Simulation summary

crystal  space group  case  measured  method  result
Gd₂Ti₂O₇  Fd3̄m  -  density = 6660 kg/m³  r2SCAN  density 6.58 g/cm³; energy above the convex hull of competing phases -7 meV/atom; cohesive energy of the solid 6.98 eV atom⁻¹
LaScTeO₆  P312  -  -  r2SCAN  density 5.33 g/cm³; energy above the convex hull of competing phases 9 meV/atom; cohesive energy of the solid 5.74 eV atom⁻¹
Cu3VO4  Cm  no spin  -  r2SCAN+U  density 5.51 g/cm³
Co3GaAl3  R-3m  -  -  r2SCAN  density 6.06 g/cm³; energy above the convex hull of competing phases 111 meV/atom; cohesive energy of the solid 4.32 eV atom⁻¹; density of states at the Fermi energy 0.37 per eV per atom
SrHgCl4  I41/a  -  -  r2SCAN  density 4.29 g/cm³; energy above the convex hull of competing phases 18 meV/atom; cohesive energy of the solid 3.03 eV atom⁻¹
Gd₃Y₅O₁₂  P1  -  -  r2SCAN  density 6.04 g/cm³; energy above the convex hull of competing phases 1 meV/atom; cohesive energy of the solid 7.15 eV atom⁻¹
SiTe  Pnma  -  -  r2SCAN+rVV10  density 4.83 g/cm³; energy above the convex hull of competing phases 353 meV/atom; cohesive energy of the solid 3.39 eV atom⁻¹; density of states at the Fermi energy 0.02 per eV per atom
Au3Be4  I4/mmm  -  -  r2SCAN  density 12.16 g/cm³; energy above the convex hull of competing phases 38 meV/atom; cohesive energy of the solid 3.71 eV atom⁻¹; density of states at the Fermi energy 0.20 per eV per atom
RbMoSbO₆  Imma  -  -  r2SCAN  density 4.90 g/cm³; energy above the convex hull of competing phases 25 meV/atom; cohesive energy of the solid 4.83 eV atom⁻¹
InTa₂Se₄  Imm2  -  -  r2SCAN  density 7.55 g/cm³; energy above the convex hull of competing phases 0 meV/atom; cohesive energy of the solid 4.88 eV atom⁻¹; density of states at the Fermi energy 0.37 per eV per atom
Ti3O5  Cmcm  -  Ti3O5 (C2/m): density = 4.21 g/cm³ (298 K)  r2SCAN  density 4.02 g/cm³; energy above the convex hull of competing phases 5 meV/atom; density of states at the Fermi energy 0.33 per eV per atom
Na₂HgGeTe₄  I4̄  -  -  r2SCAN  density 4.74 g/cm³; energy above the convex hull of competing phases 48 meV/atom; cohesive energy of the solid 2.45 eV atom⁻¹
LiMnTiO₄  P4₃22  -  -  r2SCAN  density 3.93 g/cm³; energy above the convex hull of competing phases 24 meV/atom; cohesive energy of the solid 5.65 eV atom⁻¹
CuVO(SeO₃)₂  P2₁/c  -  -  r2SCAN+U  density 4.26 g/cm³; energy above the convex hull of competing phases 4 meV/atom
SrIn₁₂O₁₉  P6₃/mmc  -  -  r2SCAN  density 6.73 g/cm³; energy above the convex hull of competing phases 76 meV/atom; cohesive energy of the solid 4.50 eV atom⁻¹
Mg₃GeN₃  R3̄  -  -  r2SCAN  density 3.35 g/cm³; energy above the convex hull of competing phases 133 meV/atom; cohesive energy of the solid 4.02 eV atom⁻¹
Sc₂PS  R3̄m  -  -  r2SCAN  density 3.47 g/cm³; energy above the convex hull of competing phases -4 meV/atom; cohesive energy of the solid 5.56 eV atom⁻¹; density of states at the Fermi energy 0.37 per eV per atom
HfTaSe  P4/nmm  -  -  r2SCAN+rVV10  density 12.21 g/cm³; energy above the convex hull of competing phases 44 meV/atom; cohesive energy of the solid 6.78 eV atom⁻¹; density of states at the Fermi energy 0.62 per eV per atom
Ba₂NiWO₆  Fm3̄m  -  -  r2SCAN  density 7.75 g/cm³; energy above the convex hull of competing phases -30 meV/atom; cohesive energy of the solid 6.00 eV atom⁻¹
Na₄FeO₃  Cc  -  density = 2.75 g/cm³ (single crystal)  r2SCAN+U  density 2.76 g/cm³; energy above the convex hull of competing phases 0 meV/atom
SnTe₂  P3̄m1  -  -  r2SCAN  density 6.02 g/cm³; energy above the convex hull of competing phases 48 meV/atom; cohesive energy of the solid 2.73 eV atom⁻¹; density of states at the Fermi energy 0.30 per eV per atom
SrTi2O5  Cmcm  -  -  r2SCAN  density 4.48 g/cm³; energy above the convex hull of competing phases 65 meV/atom; cohesive energy of the solid 6.51 eV atom⁻¹
Fe13Pb2  P-1  -  -  r2SCAN  density 9.41 g/cm³; energy above the convex hull of competing phases 200 meV/atom; cohesive energy of the solid 4.22 eV atom⁻¹; density of states at the Fermi energy 0.59 per eV per atom
HfZr7  Immm  -  -  r2SCAN  density 7.34 g/cm³; energy above the convex hull of competing phases 36 meV/atom; cohesive energy of the solid 5.75 eV atom⁻¹; density of states at the Fermi energy 1.01 per eV per atom
ZrRh₂Au  P4/mmm  -  -  PBEsol  density 13.11 g/cm³; energy above the convex hull of competing phases -43 meV/atom; density of states at the Fermi energy 0.92 per eV per atom
Hf2ZrGe2  P4/mbm  -  -  r2SCAN  density 10.40 g/cm³; energy above the convex hull of competing phases 28 meV/atom; cohesive energy of the solid 6.05 eV atom⁻¹; density of states at the Fermi energy 0.68 per eV per atom
VO2(B)  C2/m  -  density = 4.05 g/cm³ (VO2(B)); VO2 (P21/c): cohesive energy = 5.96 eV per atom (heats of formation)  r2SCAN  density 4.07 g/cm³; energy above the convex hull of competing phases -11 meV/atom; cohesive energy of the solid 6.07 eV atom⁻¹
LaRhGa₄  Cmcm  -  -  r2SCAN  density 7.56 g/cm³; cohesive energy of the solid 4.14 eV atom⁻¹; density of states at the Fermi energy 0.30 per eV per atom
MgRu₄Si₃  Im3̄m  -  -  r2SCAN  density 8.42 g/cm³; energy above the convex hull of competing phases 22 meV/atom; cohesive energy of the solid 5.67 eV atom⁻¹; density of states at the Fermi energy 0.41 per eV per atom
MgHg₃Se₄  P4̄3m  -  -  r2SCAN  density 6.82 g/cm³; energy above the convex hull of competing phases 18 meV/atom; cohesive energy of the solid 2.20 eV atom⁻¹
As2Te2S  P21/c  -  -  r2SCAN+rVV10  density 5.14 g/cm³; energy above the convex hull of competing phases 14 meV/atom; cohesive energy of the solid 2.90 eV atom⁻¹
Nd₂CF₂  P3̄m1  -  -  rev-vdW-DF2  density 6.70 g/cm³; energy above the convex hull of competing phases -10 meV/atom